Within r2SCAN meta-GGA, rhombohedral In$_{5}$Al$_{3}$P$_{4}$Sb$_{4}$ (No. 160) (biaxial ε$_{∥}$ = +0.8%, (0001) plane) is found to have an energy relative to the unstrained cell of 1.349 meV/atom and a mean in-plane stress, positive in tension of 0.951 GPa. Within MACE-MPA-0+D3(BJ) (machine-learned potential), Mg₅SSeTe₃ (R3m, rhombohedral) (uniaxial strain ε = -1.2% along [1-100]) is found to have an energy relative to the unstrained cell of 0.553 meV/atom and a uniaxial stress, positive in tension of -0.493 GPa. inverse spinel Mg$_{2}$TiO$_{4}$ (No. 74) (biaxial ε$_{∥}$ = +1.5%, (001) plane) was studied in rigid-ion Morse (force field), where its energy relative to the unstrained cell equals 2.896 meV/atom and its mean in-plane stress, positive in tension equals 2.764 GPa. Within PET-OMat-S (machine-learned potential), Co3CuAl3 (R3m) (+3% uniaxial strain along [0001]) is found to have an energy relative to the unstrained cell of 7.286 meV/atom and a uniaxial stress, positive in tension of 5.972 GPa. Within PET-OMat-S (machine-learned potential), Ba6Ni5O15 (R32) (+2% biaxial strain in the (10-10) plane) is found to have an energy relative to the unstrained cell of 6.503 meV/atom and a mean in-plane stress, positive in tension of 3.534 GPa. Within PET-MAD-S 1.6 (machine-learned potential), hexagonal ZrAgZn intermetallic (No. 189) ([0001], [1$\bar{1}$00] shear strain component = +1.2%) is found to have an energy relative to the unstrained cell of 0.390 meV/atom and a shear stress of 0.549 GPa. Within Stillinger-Weber (force field), Cd5HgS3Te3 (Cm) (+0.8% biaxial strain in the (001) plane) is found to have an energy relative to the unstrained cell of 0.925 meV/atom and a mean in-plane stress, positive in tension of 0.640 GPa. Within rev-vdW-DF2, monoclinic PtSi$_{2}$O$_{4}$ (No. 14) (-2% uniaxial strain parallel to [100]) is found to have an energy relative to the unstrained cell of 4.242 meV/atom and a uniaxial stress, positive in tension of -6.183 GPa. LaPd2Al2 (P4/nmm) (+1.5% biaxial strain in the (001) plane) was studied in HSE06 hybrid DFT, where its energy relative to the unstrained cell equals 3.011 meV/atom and its mean in-plane stress, positive in tension equals 1.794 GPa. Within N12, tetragonal CdHg$_{4}$Se$_{5}$ (cadmium mercury selenide) (No. 82) (biaxial ε$_{∥}$ = -3%, (001) plane) is found to have an energy relative to the unstrained cell of 7.310 meV/atom and a mean in-plane stress, positive in tension of -1.312 GPa. Within r2SCAN+D3(BJ), Te (P3121) (+5.4% shear strain between [11-20] and [1-100]) is found to have an energy relative to the unstrained cell of 3.839 meV/atom and a shear stress of 0.666 GPa. monoclinic Zr$_{2}$N$_{2}$O (No. 12) (ε$_{biax}$ = +3% in the (100) plane, all other strains zero) was studied in DFT (PBEsol), where its energy relative to the unstrained cell equals 33.16 meV/atom and its mean in-plane stress, positive in tension equals 13.72 GPa.